First-principles data

| formula | symmetry | case | functional | remark | result |
|---|---|---|---|---|---|
| rhombohedral RbNdS2 | R-3m | - | r2SCAN+rVV10 | - | mean Rb on-site force constant 38 N/m; mean Nd on-site force constant 128 N/m; mean S on-site force constant 87 N/m |
| C12H24CaCl2N6O7 | C2 | electrons | HSE06+SOC | - | thermoelectric power at 900 K and a carrier density of 1e+18 cm⁻³ -793 uV/K; thermoelectric power at 900 K and a carrier density of 1e+19 cm⁻³ -595 uV/K; thermoelectric power at 900 K and a carrier density of 1e+20 cm⁻³ -396 uV/K; thermoelectric power at 900 K and a carrier density of 1e+21 cm⁻³ -195 uV/K |
| tetragonal Ti3Pt4Bi2Sb2 | I-42m | - | r2SCAN | - | high-frequency dielectric constant 20.3; ionic contribution to the dielectric constant 3.80; refractive index 4.51; double refraction 0.039; reflectance in the transparent region below the gap 0.406; high-frequency polarizability α_∞ 50.2 Å³ per formula unit |
| Sc8InS4 | I4/m | - | r2SCAN | - | electron-phonon coupling strength 0.17; proportion of the total e-ph coupling strength λ carried by the three lowest-lying branches 13 %; superconducting critical temperature T_c 0.00 K; superconducting Tc from anisotropic theory 0.00 K; phonon-enhanced Sommerfeld coefficient 12 mJ/(K² mol of formula units); spin-summed density of states at the Fermi energy 0.33 per eV per atom |
| Mg2VSbO6 | R3 | at 300 K | r2SCAN | - | κ_lat (a axis) 12 W/(m K); κ_L along b 12 W/(m K); κ_L along c 13 W/(m K) |
| SrMnIrO6 | P312 | at 600 K | r2SCAN+U | - | phonon frequency below which 50% of the heat is carried 68 cm-1; phonon frequency below which 90% of the heat is carried 166 cm-1 |
| pyrochlore Sn2Ta2O7 | - | holes | HSE06+SOC | The holes are so heavy that they may hop rather than move in bands, which the calculation assumes | peak thermoelectric power factor per relaxation time at 300 K 15 ×10¹⁰ W/(m K² s); peak thermoelectric power factor per relaxation time at 600 K 12 ×10¹⁰ W/(m K² s); peak thermoelectric power factor per relaxation time at 900 K 9.7 ×10¹⁰ W/(m K² s) |
| tetragonal ordered Sr0.2Ca0.8Te | I4/mmm | - | HSE06+SOC | - | intrinsic charge-carrier density (n_i, 900 K) 2.3e+14 cm^-3 |
| hexagonal YNi4B | P6/mmm | - | r2SCAN | - | phonon energy at which the cumulative resistivity at 77 K reaches 50% of its total 15 meV |
| CsLiCl2 | C2/c | - | r2SCAN+rVV10 | - | Li–Cl nearest-neighbor distance 2.30 Å; Cs–Cl nearest-neighbor distance 3.46 Å |
| rhombohedral GaNbF6 | R-3 | holes | r2SCAN+SOC | - | peak thermoelectric power factor per relaxation time at 300 K 18 ×10¹⁰ W/(m K² s); peak thermoelectric power factor per relaxation time at 600 K 31 ×10¹⁰ W/(m K² s); peak thermoelectric power factor per relaxation time at 900 K 32 ×10¹⁰ W/(m K² s) |
| 6H-BaCrO3 | P6_3/mmc | - | r2SCAN+U | - | E_form -2.60 eV/atom |